InSb (F-43m) with Cd replacing 3.12% of the In atoms (4.5×10²⁰ cm⁻³), periodic array of neutral dopants, at the undoped r2SCAN+rVV10 lattice, no spin-orbit coupling by LAK on r²SCAN geometries (remark: not checked against measurements) → εv − εF 0.193 eV, EC − EF 0.534 eV
22.4 H/nm² adsorbed on the initially bare 4H-SiC (11-20) surface, reaction H(g) → H(surface), 1.07 nm² cell by rev-vdW-DF2//r²SCAN+rVV10 (remark: r2SCAN+rVV10 missed its lab check on metals; a rebuilt layer, which a real surface needn't reach) → average reaction energy from zero to this coverage -3.19 eV
cubic InP in F-43m, phosphorus–phosphorus complex (P_In–P_In), charge -1, spin 1/2, about C1 symmetry, nucleus: P with 3 In at 2.54 to 2.56 Å and 1 P at 2.70 Å, 2.7 Å from the atom with the most spin by HSE06 (remark: this charge is never the stable one; the isotropic part lacks core polarization) → ³¹P A-tensor principal component of least magnitude 1085 MHz, ³¹P hyperfine parameter Ayy (principal value of intermediate magnitude) 1087 MHz, ³¹P A-tensor principal component of greatest magnitude 1193 MHz
(0001)-oriented α-Al2O3 with a hydroxylated surface (15.3 bridging OH sites/nm²), band of the bend of OH bonded to two Al (the 3rd highest in wavenumber of 3 such; one mode per cell) at the reacting site before the step O-H* + SiPh(OMe)3 → O-SiPh(OMe)2* + MeOH, 1.4 nm² cell by PBEsol (remark: not checked against measurements; less sure, as it couples to atoms that were held) → IR intensity per cell with the field normal to the surface 8.8 km/mol
clean RuAl(110), ordered monolayer of the thiol C11H25NS (R-SH → RS* + ½ H2, R = 11-aminoundecyl), 3.19 molecules per nm², 2 per cell by BEEF-vdW on rev-vdW-DF2 geometries (remark: not checked against measurements; r2SCAN+rVV10's magnetism here may be an artefact) → grafting energy per molecule from the vapour onto the ungrafted surface (favourable when negative) -2.45 eV, Φ_bare 4.91 eV
clean AlN(10-10), ordered monolayer of the thiol C11H24S (R-SH → RS* + H*, R = undecyl, H* on a surface anion), 4.32 molecules per nm², 2 per cell by optB88-vdW on rev-vdW-DF2 geometries (remark: this kind of calculation missed its lab check; such changes were mostly too negative) → surface-dipole contribution to the work function change on coating (vacuum-level step, no band bending) -0.46 eV
monoclinic HfO2, tin–titanium complex (Sn_Hf–Ti_Hf), charge -1, spin 1/2, about C1 symmetry, nucleus: O with 1 Ti at 2.02 Å and 2 Hf at 2.03 to 2.09 Å, 2.02 Å from the atom with the most spin by HSE06 → smallest-magnitude principal value of the ¹⁷O hyperfine tensor 1.01 MHz, ¹⁷O HFC principal value Aii (second largest in magnitude) 5.44 MHz, ¹⁷O principal hyperfine coupling constant (largest in magnitude) 7.55 MHz, core contribution to the ¹⁷O Fermi contact term -0.37 MHz
WO2Cl2 adsorbed on Si-terminated tetragonal WSi2(112) precovered with 5.6 I per nm², 1.24 nm² cell by r²SCAN+rVV10//rev-vdW-DF2 (remark: the same calculation in rev-vdW-DF2 missed its lab check on clean surfaces; the surface itself rearranges; the layer rearranges into a lower form than its reference; an adsorbed state may be short-lived; it may split as it lands; may include a further rebuilding of the surface) → ΔE_ads relative to the clean surface (positive = weaker adsorption) 1.64 eV
monoclinic ZrO2, lanthanum–nitrogen complex (La_Zr–N_O), charge +1, spin 1/2, on the O site with 3 Zr at a mean 2.09 Å, about C1 symmetry, nucleus: Zr with 7 O at 2.06 to 2.33 Å, 3.22 Å from the atom with the most spin by PBEsol on HSE06 geometries (remark: the isotropic part is numerically unsure by about 3 MHz; the isotropic part lacks core polarization) → ⁹¹Zr isotropic hyperfine coupling constant -14.8 MHz
monoclinic indium gallium zinc oxide InGaZnO4 in P2/m, oxygen–oxygen complex (O_i–O_i), with its cations ordered, net spin 0 μB at charge +2 and 1 μB at charge +1, in a metastable form at charge +2 by HISS (remark: a lower electronic state was found; one charge is never the lowest (negative U); the pair isn't bound at some charges; one vibration describes it poorly; from an extrapolated curve; such values missed their lab check) → Huang–Rhys factor in charge state +1, starting from the geometry of charge state +2 120
amorphous multicomponent oxide with In, Ga and Zn cations in a mole ratio of 5:1:6, Ga atom (bonded to 4 O; 3.13 Å from the defect) at interstitial H (charge -1; as H on metal; nearest metals In at 1.9 Å, In at 2.1 Å, Zn at 2.7 Å, Zn at 2.9 Å and In at 3.1 Å) by HSE06 on r²SCAN geometries (remark: such values missed their lab check; a learned potential made the glass; usually not the lowest form at this charge; the sign means little, as η is near 1) → ⁷¹Ga quadrupole coupling C_Q (eQV_zz/h) 11.2 MHz
pristine bixbyite-type In2O3(111), Cl atom (bonded to 2 In of the surface) of reacted TiCl4 (split into Cl3Ti (on In and O) and Cl (on In)), coverage 0.56 per nm² by r²SCAN on r²SCAN+rVV10 geometries (remark: other products may be lower) → Q_Bader of Cl (ground state) -0.64 e, Bader charge of Cl with the core hole (hole charge included) 0.04 e, increase in the adsorbate's Bader electron population with the core hole (an overestimate of the charge transfer) 0.27
Mg substituting for Ni at the (011) twin boundary in MnP-type NiSi, most stable site, one solute atom per 0.66 nm² by r²SCAN → r_min(Mg–Si) measured from the solute 2.50 angstrom, r_min(Mg–Ni) measured from the solute 2.53 angstrom, atoms-in-molecules (AIM) charge of the Mg solute atom 1.60 e, V_Vor(Mg solute) 13.9 Å3
one Hf atom on free-standing monolayer 1H-WSe2 with O in place of one Se of the upper face, where it lands from below by r²SCAN+rVV10 → net Bader charge of Hf 0.94 e, Hirshfeld moment on Hf 2.15 μB, net spin moment 4 μB, shortest Hf-Se distance 2.55 angstrom, shortest Hf-W distance 3.37 angstrom
step Ru(chd)(CO)3* → Ru(cyclo[CH2CHCHCHCHCH])(CO)3* + H* on an Ru(10-15) slab carrying 5.9 preadsorbed CO per nm², 1.69 nm² cell, chd: 1,3-cyclohexadiene by optB88-vdW//rev-vdW-DF2 (remark: the same calculation in rev-vdW-DF2 missed its lab check on clean surfaces' barriers; the barrier may be far too high, as the path may not begin at the reactant's lowest pose; the clean surface was searched harder than the layer; it binds differently on the clean surface; the clean surface's cell may differ in width) → ETS(covered) − ETS(clean), both relative to the gas phase 0.81 eV
cubic IrAl intermetallic in Pm-3m, scandium at the iridium position by r²SCAN (remark: not checked against measurements; the ideal crystal is unstable in this method; may not be converged with the cell's size) → solution energy of Sc relative to bulk Sc and bulk Ir 1.89 eV